DFT results

Calculations on KAuH2 [Immm] with DFT-PBEsol (remark: without LO-TO splitting) yield a highest zone-center phonon of 1283 cm-1.